Computed values

Within r2SCAN+U, LiNiVO<sub>4</sub> (P4<sub>3</sub>22) (remark: the magnetic order is undecided) is found to have a magnetic moment per atom of 0.29 Bohr magnetons per atom.
Within r2SCAN+U, NaCaMnO<sub>4</sub> (Pnma) is found to have an average linear thermal expansivity at room temperature from a full QHA calculation with r2SCAN+U of 13.5 ×10⁻⁶ K⁻¹, a fraction of the positive contribution to thermal expansion canceled by modes with negative Grüneisen parameters at room temperature (r2SCAN+U) of 6 % and a strength of the thermoelastic relaxation at room temperature from r2SCAN with a Hubbard U correction of 12.70 parts per thousand.